{"compound": "K3AgNp2O9", "space_group": "P-3m1", "method": "HSE06", "calculated bandgap [eV]": 1.96}
{"compound": "Sr2HgO2I2", "space_group": "C2/m", "method": "HSE06", "calculated bandgap [eV]": 3.85}
{"compound": "TiV2W5", "space_group": "I4/mmm", "method": "r2SCAN", "calculated bandgap [eV]": 0.00}
{"compound": "K3CePu2Se6", "space_group": "C2/m", "method": "HSE06", "calculated bandgap [eV]": 2.01}